crystal & space group & case & method & remark & result \\
\hline
carbon diselenide & Cmce & - & rev-vdW-DF2 & - & volume 28.2 Å³ per atom \\
ZrCu$_2$Sn & P6$_3$/mmc & -1.2% equibiaxial strain in (0001) & HSE06 & - & density of states within about 0.2 eV of the Fermi level 0.114 states/eV per atom \\
Cd$_2$Sn$_2$STe$_3$ & P4/mmm & - & PET-OMAD-S (machine-learned potential) & - & shear modulus (Hill average) 21.92 GPa; Young's modulus (Hill average) 57.32 GPa; elastic constant C11 86.44 GPa; elastic constant C12 50.46 GPa; elastic constant C13 23.32 GPa; elastic constant C33 83.76 GPa \\
Y$_9$ZnGa$_2$ & Cmmm & - & SevenNet-0 (machine-learned potential) & - & formation energy -0.27 eV per atom \\
SnGe$_4$Si & P3m1 & - & r2SCAN & - & lattice constant a 4.087 Å; lattice constant c 10.05 Å; density 4.994 g/cm³; mean distance to the nearest neighbour 2.462 Å \\
C$_5$H$_4$N$_2$S$_2$ & P2$_1$/m & - & MACE-MPA-0+D3(BJ) (machine-learned potential) & - & volume 12.7 Å³ per atom \\
ZnSnCl6 & P312 & - & PBEsol & - & lowest optical phonon at the zone centre (negative if imaginary) 49.02 cm⁻¹ \\
PS$_2$ & P-3m1 & - & LDA & - & elastic constant C13 13.01 GPa; elastic constant C33 53.81 GPa; elastic constant C44 13.67 GPa; Poisson's ratio (Hill average) 0.272 \\
In$_2$Al$_3$As$_4$Bi & I-4m2 & - & SCAN & - & calculated band gap 0.50 eV \\
SnGe4Si7 & Cm & - & LDA & - & volume 21.7 Å³ per atom \\
ordered ZnGa$_{0.5}$Al$_{0.5}$ & C2/m & -2.4% equibiaxial strain in (001) & PBEsol & doubtful & energy relative to the unstrained cell 10.23 meV/atom \\
stannite Cu2CdGeSe4 & I-42m & -4.5% biaxial strain in the (100) plane & r2SCAN & - & energy relative to the unstrained cell 21.45 meV/atom; mean in-plane stress, positive in tension -3.310 GPa \\